Task: estimate the PET-OMAD-S (machine-learned potential) result for AuAg2Bi2 (Cmce) (at 2 GPa).
Answer: atomic volume 21.9 A^3/atom

Q: What does DFT (PBEsol) give for Heusler Rh2CuSn (Fm-3m) (remark: without LO-TO splitting)?
A: The maximum zone-center phonon frequency (no LO-TO splitting) is 212 cm^-1.